Task: estimate the B3LYP-D4/C-PCM with no outer waters result for [Ce(HO2)2(H2O)5]⁺(aq) (distorted tricapped trigonal prismatic, doublet, ligand bound by 2 O and 2 OH, protonated at coordinated O ×2; ligand, in any protonation state: peroxide).
Answer: length of the shortest bond between Ce and the ligand's O 2.339 angstrom, longest bond length from Ce to the ligand's O 2.349 Å, shortest bond length from Ce to the ligand's OH 2.605 Å, longest bond length from Ce to the ligand's OH 2.610 Å, shortest Ce–OH2 bond length 2.613 angstrom and Ce–H2O bond length (max) 2.699 angstrom